Calculations on nitrogen vacancy near the Si2N2O/Si(001) interface (2.4 Å inside amorphous Si2N2O from interface 1, site with 3 bonds to Si, E_F set at E_V of Si, exchange with N2 molecules) with HISS (remark: one site in one model; not checked against measurements) yield a defect formation energy in charge state 0 of 4.52 eV and a defect formation energy in charge state -1 of 5.61 eV.